Calculated properties

## cubic LuAl2 (space group Fd-3m, no. 227), vacancy on the aluminum sublattice
RPBE + defect scattering theory results
remark: not checked against measurements
specific residual resistivity (dilute limit): 23.3 μΩ cm per at.%